Calculated properties

Q: What does HSE06 give for Ba3CoMn2O9 in C2/m?
A: The high-frequency dielectric constant is 5.43, the index of refraction is 2.33, the birefringence Δn is 0.402, the reflectance R (hν < Eg) is 0.160 and the electronic polarizability is 27.5 Å³ per formula unit.

Task: estimate the r²SCAN+rVV10 result for Bi3InS6 in Cmc21.
Answer: switching energy barrier ΔE (upper limit) 171 meV/atom, upper bound to the double-well depth of the polar distortion 67.2 meV/atom, ideal polarisation reversal field (upper limit) 396 MV/cm and energy difference ΔE (non-polar reference minus polar structure) 152 meV/atom

Task: estimate the r2SCAN result for monoclinic ZnCu2SiSe2S2 in C2 (remark: signs depend on the cell's orientation).
Answer: electrooptic constant r41 0.53 pm/V and electrooptic constant r22 0.10 pm/V

Q: What does r2SCAN give for triclinic zinc phosphide ZnP in P-1 (600 K)?
A: The phononic part of the thermal conductivity for heat flow along the crystallographic a axis is 3.2 W/(m·K), the lattice contribution to the b-axis thermal conductivity is 3.8 W/(m·K) and the lattice thermal conductivity along the c axis is 1.6 W/(m·K).

Task: estimate the r2SCAN result for monoclinic cobalt chromium selenide CoCr2Se4 in C2/m (300 K).
Answer: median mean free path Λ of thermal energy carriers 19 nm, median heat-carrier speed 2.5 km s⁻¹ and median phonon lifetime (heat-carrying modes) 7.1 ps

Q: What does HSE06 with spin–orbit coupling give for holes in triclinic PZT 75/25 in P1?
A: The maximum power factor divided by relaxation time at 300 K is 13 ×10¹⁰ W/(m K² s), the maximum power factor divided by relaxation time at 600 K is 29 ×10¹⁰ W/(m K² s) and the maximum power factor divided by relaxation time at 900 K is 37 ×10¹⁰ W/(m K² s).

Q: What does r²SCAN with spin–orbit coupling give for holes in rhombohedral Sn3TeS8 in R-3m (remark: The undoped crystal's own electrons and holes change the coefficient by 10 μV/K or more up to 10¹⁹ per cm³ at 600 K and up to 10¹⁹ at 900 K, and the second set's often at heavier doping and lower temperature too. Those values, of which some even have their sign reversed, hang on the gap, and on giving electrons and holes the same relaxation time. r2SCAN usually makes a gap too narrow. HSE06 gives these bands a gap of 0.96 eV)?
A: The S at carrier concentration 1e+18 cm⁻³ and T = 300 K is 642 μV K⁻¹, the S at carrier concentration 1e+19 cm⁻³ and T = 300 K is 444 μV K⁻¹, the S at carrier concentration 1e+20 cm⁻³ and T = 300 K is 247 μV K⁻¹ and the S at carrier concentration 1e+21 cm⁻³ and T = 300 K is 68 μV K⁻¹.

Q: What does r²SCAN+rVV10 give for rhombohedral La2TeI2 in R-3m?
A: The percent a-axis strain at 1% volumetric strain is 0.25 and the percentage change in lattice constant c for a volume change of 1% is 0.51.

Q: What does r²SCAN+rVV10 give for orthorhombic holmium(III) selenide in Fddd (600 K)?
A: The lattice thermal conductivity κL is 1.5 W/(m·K), the lattice thermal conductivity without isotope scattering is 1.5 W/(m·K), the lattice thermal conductivity κL for 100 nm grains is 1.0 W/(m·K), the lattice thermal diffusivity αL is 0.99 mm²/s, the constant-volume heat capacity is 1.47 MJ/(m³ K) and the heat-capacity-weighted mean anharmonic linewidth relative to frequency (%) is 2.5.

Q: What does HSE06 with spin–orbit coupling give for SbAsSe3 in P21/m?
A: The Seebeck coefficient at zero doping and T = 300 K is -278 μV K⁻¹, the Seebeck coefficient at zero doping and T = 600 K is -141 μV K⁻¹ and the Seebeck coefficient at zero doping and T = 900 K is -98 μV K⁻¹.

Task: estimate the r²SCAN with spin–orbit coupling result for electrons in hexagonal gallium phosphide.
Answer: S at carrier concentration 1e+18 cm⁻³ and T = 900 K -748 μV K⁻¹, S at carrier concentration 1e+19 cm⁻³ and T = 900 K -550 μV K⁻¹, S at carrier concentration 1e+20 cm⁻³ and T = 900 K -353 μV K⁻¹ and S at carrier concentration 1e+21 cm⁻³ and T = 900 K -162 μV K⁻¹

Task: estimate the r2SCAN result for rhombohedral zinc cyanamide in R-3m (300 K).
Answer: third-order force as a percentage of the second-order force for classical thermal displacements 16, 100 × τ_4ph⁻¹/τ_total⁻¹ for heat-carrying modes 18 and 100 × κC/(κP + κC) 11

Task: estimate the r²SCAN+rVV10 result for CsK2Sb in Fm-3m.
Answer: one-dimensional r.m.s. amplitude of vibration of cesium atoms at 0 K 0.059 Å, one-dimensional r.m.s. amplitude of vibration of potassium atoms at 0 K 0.069 Å and one-dimensional r.m.s. amplitude of vibration of antimony atoms at 0 K 0.048 Å

Task: estimate the r2SCAN result for CaSnSiO5 in C2/c.
Answer: strongest IR peak position 866 cm⁻¹, IR intensity of the most intense mode 846 km/mol, total IR intensity 5783 km/mol and highest longitudinal-optic (LO) polar mode frequency 1005 cm⁻¹

Q: What does r²SCAN+U and HSE06 give for hexagonal silver copper iron oxide AgCuFe2O4 in P-6m2?
A: The highest electromechanical coupling k² in the thickness-shear mode is 0.0 %, the maximum effective transverse piezoelectric coefficient e31,f is 0.00 C/m2 and the energy harvesting figure of merit in the optimum orientation is 0 GPa.

Q: What does r2SCAN give for orthorhombic magnesium platinum silicide MgPtSi in Pnma?
A: The upper limit of the phonon spectrum is 396 cm⁻¹, the arithmetic mean of the phonon frequencies is 204 cm⁻¹, the Debye temperature from the mean lattice vibrational frequency is 392 K, the maximum phonon gap is 20 cm⁻¹, the zero-point energy is 38.0 meV/atom and the cv at 298 K is 0.274 J/(g K).

Q: What does r2SCAN give for hexagonal magnesium sulfide in P63mc (600 K)?
A: The third-order force as a percentage of the second-order force for classical thermal displacements is 30, the 100 × τ_4ph⁻¹/τ_total⁻¹ for heat-carrying modes is 21 and the 100 × κC/(κP + κC) is 4.

Q: What does r²SCAN with spin–orbit coupling give for monoclinic IrSbSe4 in C2/m (remark: The undoped crystal's own electrons and holes change the coefficient by 10 μV/K or more up to 10¹⁸ per cm³ at 600 K and up to 10¹⁹ at 900 K, and the second set's often at heavier doping and lower temperature too. Those values hang on the gap, and on giving electrons and holes the same relaxation time. r2SCAN usually makes a gap too narrow. HSE06 gives these bands a gap of 0.95 eV)?
A: The intrinsic carrier concentration at 300 K is 1.8e+14 per cm³, the intrinsic carrier concentration at 600 K is 3.5e+17 per cm³ and the intrinsic carrier concentration at 900 K is 6.5e+18 per cm³.

Task: estimate the r²SCAN+U result for monoclinic rubidium chromium vanadium oxide RbCrV2O7 in P2/c (600 K).
Answer: median mean free path Λ of thermal energy carriers 6.4 nm, median heat-carrier speed 2.5 km s⁻¹ and median phonon lifetime (heat-carrying modes) 3.0 ps

Task: estimate the r²SCAN+rVV10 result for monoclinic Ba2TeSe5 in Cm (300 K).
Answer: lattice thermal conductivity κL 0.83 W/(m·K), lattice thermal conductivity without isotope scattering 0.84 W/(m·K), lattice thermal conductivity κL for 100 nm grains 0.66 W/(m·K), lattice thermal diffusivity αL 0.64 mm²/s, constant-volume heat capacity 1.31 MJ/(m³ K) and heat-capacity-weighted mean anharmonic linewidth relative to frequency (%) 4.2

Task: estimate the r²SCAN+U result for α-nickel molybdate (300 K).
Answer: phononic part of the thermal conductivity for heat flow along the crystallographic a axis 5.2 W/(m·K), lattice contribution to the b-axis thermal conductivity 4.3 W/(m·K) and lattice thermal conductivity along the c axis 5.6 W/(m·K)

Q: What does HSE06 with spin–orbit coupling give for electrons in orthorhombic strontium scandium gallium oxide Sr2ScGaO5 in Ima2?
A: The S at carrier concentration 1e+18 cm⁻³ and T = 900 K is -538 μV K⁻¹, the S at carrier concentration 1e+19 cm⁻³ and T = 900 K is -342 μV K⁻¹ and the S at carrier concentration 1e+20 cm⁻³ and T = 900 K is -159 μV K⁻¹.

Q: What does r²SCAN and r²SCAN+rVV10 give for ZnTe in F-43m (remark: signs depend on the cell's orientation)?
A: The ionic contribution to the clamped EO tensor element r41 is -0.12 pm/V.

Task: estimate the r²SCAN+U result for tetragonal cesium iron fluoride CsFeF4 in P4/nmm (remark: has imaginary modes).
Answer: upper limit of the phonon spectrum 635 cm⁻¹ and highest Γ-point LO phonon wavenumber 627 cm⁻¹